Calculated properties

| compound | symmetry | theory | result |
|---|---|---|---|
| cubic Zn3Ge7P6 | I-43m | DFT-HSE06 | calculated least direct gap 1.32 eV |
| orthorhombic Cs12Ag5BiCuTa5Te20Se4 | F222 | DFT-HSE06 | calculated least direct gap 1.01 eV; calculated band gap with spin-orbit coupling 0.93 eV |